V4ZnInN2 (P-6m2) by PBEsol+DMFT → maximum dynamically screened moment of a d shell in the paramagnetic state 0.268 μB, largest equal-time local magnetic moment of any d shell 1.881 μB, quasiparticle mass enhancement 1/Z 1.354